DFT results

With r2SCAN+rVV10, we obtain for Sr3TeO6 in P21/c an electron Fröhlich coupling constant α of 2.40, a large electron polaron binding energy of 135.3 meV, an effective mass of the large electron polaron of 0.770 m0, an ε_static (polaron model input) of 12.2 and an average LO phonon energy of 54 meV.